Computed values

Zr-Hf-Ru compound ZrHf$_2$Ru$_3$ (space group #123), keeping the ZrTi$_2$Ru$_3$ lattice / r2SCAN / resistivity times mean free path, ρλ (along c) 16.82 10⁻¹⁶ Ω m²
ScAsSe3 (space group P21/m) / HSE06 / calculated smallest direct gap 1.182 eV
Hf-Rh-In compound Hf$_4$RhIn (space group #123), -1.2% isotropic strain within the (001) plane / PET-OMAD-S (machine-learned potential) / lowest optical phonon at the zone centre (negative if imaginary) 54.84 cm⁻¹
GaAlAsSb (space group #26), +0.5% isotropic strain within the (100) plane / r2SCAN / energy relative to the unstrained cell 0.555 meV/atom / mean in-plane stress, positive in tension 0.686 GPa
InGaSe$_2$ (indium gallium selenide) (space group #31) / HSE12s / calculated smallest direct gap 2.015 eV
Mo3AsP2 (space group P-6m2) / HSE06 / density of states within about 0.2 eV of the Fermi level 0.311 states/eV per atom / shear modulus (Hill average) 148.1 GPa / Young's modulus (Hill average) 367.8 GPa / elastic constant C11 369.2 GPa / elastic constant C12 128.1 GPa / elastic constant C13 166.3 GPa
Mg-Ag-Zn compound MgAgZn$_2$ (space group #123), keeping the MgPdZn$_2$ lattice / r2SCAN / lowest optical phonon at the zone centre (negative if imaginary) 120.6 cm⁻¹
Rb$_2$Cu$_2$TeSe (space group #38) / r2SCAN+D3(BJ) / volume 34.3 Å³ per atom
SrGeP2O8 (space group C2/m), -1% uniaxial strain along [010] / r2SCAN / lattice constant a 7.886 Å / lattice constant b 5.040 Å / lattice constant c 7.372 Å / density 3.981 g/cm³ / mean distance to the nearest neighbour 1.645 Å / shortest distance from Ge to its first shell of neighbours 1.829 Å
Ta-Co-Cu compound Ta$_3$Co$_2$Cu (space group #164) / MS1 / density of states within about 0.2 eV of the Fermi level 0.764 states/eV per atom
InSbGeSe$_4$ (space group #160) / rVV10 (remark: without LO-TO splitting) / highest zone-center phonon frequency 194 cm⁻¹
InGe$_2$Te$_3$ (space group #164) / PBEsol / density of states within about 0.2 eV of the Fermi level 0.350 states/eV per atom / shear modulus (Hill average) 26.60 GPa / Young's modulus (Hill average) 68.47 GPa / elastic constant C11 88.86 GPa / elastic constant C12 31.64 GPa / elastic constant C13 41.29 GPa
wurtzite zinc monoxide (space group #186) / SevenNet-l3i5 (machine-learned potential) / highest zone-centre vibration of the computed cell 513.0 cm⁻¹
NbOsP (niobium osmium phosphide) (space group #216) / MACE-MPA-0 (machine-learned potential) / formation energy -0.20 eV per atom
Zr-Ti-Cu compound Zr$_2$TiCu (space group #123), +1% isotropic strain within the (100) plane / TASK / density of states within about 0.2 eV of the Fermi level 0.672 states/eV per atom / mean Fermi velocity 3.047 10⁵ m/s
HgZn3S3Se (space group P3m1) / r2SCAN / formation energy -0.74 eV per atom
Ti$_4$InGeN$_2$ (space group #187) / PBEsol / elastic constant C33 277.5 GPa / elastic constant C44 116.2 GPa / Poisson's ratio (Hill average) 0.268 / longitudinal speed of sound in a polycrystal 6.715 km/s / transverse speed of sound in a polycrystal 3.781 km/s / elastic Debye temperature 529.4 K
Ca-Mg-Cu compound Ca$_3$MgCu$_2$ (space group #123) / PET-OMat-S (machine-learned potential) / bulk modulus 31 GPa
Sc-Hf-Zn compound Sc$_3$HfZn$_4$ (space group #123) / WC / formation energy -0.34 eV per atom
Fe-Ni compound FeNi$_5$ (space group #189) / PBEsol / transverse speed of sound in a polycrystal 3.221 km/s / elastic Debye temperature 489.8 K
Zr2TaC2 (space group C2/c) / r2SCAN+SOC / formation energy -0.86 eV per atom
BaSnSb2O8 (space group P-3m1) / HSE06 / calculated band gap 3.12 eV
TaRh2B4 (space group Immm) / RPA@r2SCAN / formation energy -0.52 eV per atom
MgAg$_2$HfTe$_4$ (magnesium silver hafnium telluride) (space group #121) / r2SCAN / formation energy -0.56 eV per atom